Calculated properties

Q: What does r2SCAN give for an O atom (neighbours Ga at 1.88 Å (which has 4 O), Ga at 1.91 Å (4 O), Zn at 2.05 Å (4 O), Zn at 2.23 Å (4 O); 2.73 Å from the defect) at an O vacancy holding two H (charge 0; as two H on metals; the missing O was bonded to 2 Ga and 1 Zn; nearest metals Ga at 1.9 Å, Zn at 2.1 Å, Ga at 2.5 Å, Ga at 3.1 Å and Zn at 3.4 Å) in InGaZnO4 (amorphous) (remark: not checked against measurements; a learned potential made the glass; with the core hole its sign may differ)?
A: The initial-state O 1s core-level shift (CLS) from the mean O binding energy in the defect-free film is 1.21 eV and the ΔEB(O 1s, initial state) with respect to the same site in the defect-free cell is 0.61 eV.